DFT results

* InAl4P3As2 (R3m): r2SCAN+D3(BJ) hole effective mass (harmonic mean over directions) 0.354 m_0
* BaLi2SiTe3Se (Cm): DFT-PBEsol hole effective mass (harmonic mean over directions) 0.510 m_0
* K3LuNb2O8 (P-3m1): DFT-r2SCAN (remark: doubtful) hole effective mass (harmonic mean over directions) 4.406 m_0
* RbLi2F3 (I4/mmm): r2SCAN-L (remark: doubtful) hole effective mass (harmonic mean over directions) 2.397 m_0
* Li2Au2TiS4 (I-42m): r2SCAN+D3(BJ) hole effective mass (harmonic mean over directions) 0.571 m_0, maximum phonon frequency at Γ (simulation cell) 421.2 1/cm
* SrLa2TiO6 (C2/m): DFT-PBEsol hole effective mass (harmonic mean over directions) 1.661 m_0
* CsNa2Bi (Fm-3m): DFT-r2SCAN hole effective mass (harmonic mean over directions) 0.174 m_0
* Na2ThP2 (P-3m1): LDA (VWN) (remark: doubtful) hole effective mass (harmonic mean over directions) 1.111 m_0